compound & symmetry & system & theory & remark & result \\
\hline
orthorhombic Zr₄PtGa₃ & No. 25 & Pd incorporated on the Pt sublattice (PdPt), 1 out of 4 & r²SCAN+SOC & - & D(E) averaged from about 0.4 eV below to about 0.4 eV above E_F 0.648 states/eV per atom \\
rhombohedral MgSc₄Ir₂Cu & No. 166 & neutral Cu-on-Ir antisite (CuIr), 32-atom supercell, referenced to the pure elements & PBEsol & - & formation energy E_f 1.68 eV \\
monoclinic CaPd₆Sn₆ & No. 12 & In incorporated on the Sn sublattice (InSn) (site 2 of 3), 1 out of 12 & HSE06 & - & D(E) averaged from about 0.4 eV below to about 0.4 eV above E_F 0.334 states/eV per atom \\
tetragonal Zr₂InAl & No. 123 & (110) facet, 4.3 Å thick film & r²SCAN+rVV10 & - & surface energy per unit area 1.66 J/m^2 \\
orthorhombic CsCuBi₂S₄ & No. 63 & Cl incorporated on the S sublattice (ClS) (next to 2 Cu), doped with 12.5% chlorine & r²SCAN & - & unit cell dimension a 4.104 Å; cell length b 14.52 Å; c-axis lattice parameter 14.78 Å; ⟨d⟩ from the doped site to its 2 NNs 2.541 Å; lattice volume change on a per-atom basis 5.134 % \\
monoclinic NbWCrN₃ & No. 8 & neutral Cr-on-Nb antisite (CrNb), supercell of 24 atoms & HSE06 & - & D(E) averaged from about 0.4 eV below to about 0.4 eV above E_F 0.060 states/eV per atom; spin polarisation near the Fermi level 24.91 %; total spin magnetic moment of the cell 1.192 μ_B; maximum local spin moment 3.011 μ_B \\
L12 TiPt₃ & - & Zr incorporated on the Pt sublattice (ZrPt), doped with 3.7% zirconium & r²SCAN & - & D(E) averaged from about 0.4 eV below to about 0.4 eV above E_F 0.586 states/eV per atom \\
trigonal In₃PSb₂ & No. 164 & - & EV93 & - & D(E) averaged from about 0.4 eV below to about 0.4 eV above E_F 0.470 states/eV per atom \\
monoclinic Zn₅CdS₂SeTe₃ & No. 8 & - & OFR2 & - & ΔH_f -0.63 eV per atom \\
trigonal In₂GaSe₂S & No. 156 & Br incorporated on the Se sublattice (BrSe) (site 2 of 4), 1 out of 16 & rVV10 & - & substitution energy E_sub 0.39 eV \\
monoclinic MgCd₂SeTe₂ & No. 8 & neutral Se monovacancy (VSe) (next to 2 Cd and 2 Mg), 36-atom supercell, referenced to the pure elements & r²SCAN+D4 & - & formation energy E_f 3.67 eV \\
Ti₄Mo₃ & - & (10-11) slab, ~11 Å slab cut parallel to the {433} planes of the cubic parent structure & r²SCAN & - & work function Φ 3.21 eV \\
Sr2MoAlO6 & Fm-3m & neutral Al vacancy, 40-atom cell, from the pure elements & LDA & doubtful: it includes the strain energy of another functional's geometry & formation energy E_f 5.71 eV \\
orthorhombic Zn₄Se₃Te & No. 25 & Cl incorporated on the Te sublattice (ClTe), 1 out of 4 & r²SCAN+D3(BJ) & - & substitution energy E_sub 0.36 eV \\
trigonal Nb₆FeSn₂ & No. 157 & As incorporated on the Sn sublattice (AsSn), 1 out of 6 & PBEsol & - & substitution energy E_sub -1.38 eV \\
tetragonal NiAl₂ & No. 139 & - & r²SCAN & - & D(E) averaged from about 0.2 eV below to about 0.2 eV above E_F 0.379 states/eV per atom \\
rhombohedral Ti₅Ru₂C₃ & No. 166 & neutral Ru monovacancy (VRu), supercell of 40 atoms & PBEsol & - & D(E) averaged from about 0.4 eV below to about 0.4 eV above E_F 0.524 states/eV per atom \\
zincblende SiGe & - & Na incorporated on the Si sublattice (NaSi), 1 out of 27 & r²SCAN & - & unit cell dimension a 5.562 Å; ⟨d⟩ from the doped site to its 4 NNs 2.770 Å; lattice volume change on a per-atom basis 0.898 % \\
NaLi2Ca6N3Se3 & C2/m & - & r²SCAN & - & ΔH_f -1.36 eV per atom \\
GdCuIn & P-62m & (10-10) surface, 6.4 Å film & PBEsol & - & magnetization M 2.44 μ_B/atom \\
trigonal Ba₃CaIr₂O₉ & No. 164 & - & HSE06 & - & spin polarisation near the Fermi level -99.98 %; maximum local spin moment 0.994 μ_B \\
ZrCu4Al8 & Immm & neutral C interstitial, 26-atom cell & PBEsol & - & D(E) averaged from about 0.4 eV below to about 0.4 eV above E_F 0.314 states/eV per atom \\
Sc4Ru2GaSn & R-3m & Al substituting for Ga, 1 in 4 & optB86b-vdW & doubtful: it includes the strain energy of another functional's geometry & substitution energy E_sub 0.29 eV \\
Y2TeSe2 & C2/m & - & r²SCAN & - & effective mass of electrons 0.38 m_e \\
orthorhombic Cd₂STe & No. 31 & - & HSE06 & - & unit cell dimension a 4.396 Å; cell length b 8.837 Å; c-axis lattice parameter 6.177 Å; calculated density 5.321 g/cm³; mean NN distance 2.619 Å; minimum interatomic distance 2.549 Å \\
monoclinic Mg₈Au₂Cu₄AlGa & No. 10 & - & HSE06 & - & average volume per atom 17.0 Å^3/atom \\
Ti5Ru8Al3 & P2/m & neutral Ru-on-Ti antisite (next to 1 Al, 8 Ru and 5 Ti), 32-atom cell & r²SCAN & - & D(E) averaged from about 0.4 eV below to about 0.4 eV above E_F 0.480 states/eV per atom \\
tetragonal SrAuP & No. 109 & - & PBEsol & - & ΔH_f -0.91 eV per atom \\
Pb4SnSSe4 & R3m & Cl substituting for S, 1 in 4 & HSE06 & - & substitution energy E_sub -0.16 eV \\
Hf4C3N & P4/mmm & (110) surface, 6.9 Å film & r²SCAN & doubtful & work function Φ 3.24 eV \\
YNi3AlB & P6/mmm & neutral Ni vacancy, 36-atom cell, from the pure elements & LDA & doubtful: it includes the strain energy of another functional's geometry & formation energy E_f 2.32 eV \\
triclinic Mg₅Rh₄Ga₂ & No. 2 & (001) facet, 22.4 Å thick film & optB86b-vdW & - & calculated band gap 0.00 eV \\